First-principles data

Q: What does HSE give for near-interface N_O in an a-HfO₂/a-InGa₃Zn₂O₈ stack (0.6 Å into the amorphous InGa3Zn2O8 from interface 1) (remark: one site in one model; the glass itself may hold the carrier; includes a wider rearrangement of the stack; this method missed its lab check)?
A: The Et − Ev (+3/+2), a-InGa₃Zn₂O₈ is 2.46 eV, the Et − Ev (+2/+1), a-InGa₃Zn₂O₈ is 2.74 eV and the Et − Ev (+1/-1), a-InGa₃Zn₂O₈ is 2.75 eV.

Q: What does TASK give for near-interface Cu_Ga in an a-Al₂O₃/a-InGa₃Zn₂O₈ stack (0.4 Å into the amorphous InGa3Zn2O8 from interface 1, at a site bonded to 4 O) (remark: one site in one model; one charge is only metastable; includes a wider rearrangement of the stack)?
A: The Et − Ev (+1/0), a-InGa₃Zn₂O₈ is -1.34 eV.